First-principles data

Within MACE-MPA-0 (machine-learned potential), a neutral Pd-on-Ga antisite in Nb6PdGa (Pm-3) (32-atom cell, from the pure elements) is found to have a defect formation energy of 0.0 eV.